First-principles data

Compound & Space group & Theory & Result \\
\hline
Pd$_3$B & No. 62 & DFT-r2SCAN & electron–phonon coupling constant times mean square phonon energy 200 meV²; α²F-weighted log-average phonon energy from r2SCAN 17.4 meV \\
Pd$_2$Ge & No. 139 & DFT-r2SCAN & electron–phonon coupling constant times mean square phonon energy 61.1 meV²; logarithmic moment ω$_{log}$ of the Eliashberg spectral function at the r2SCAN level, after any spin-orbit correction 11.6 meV \\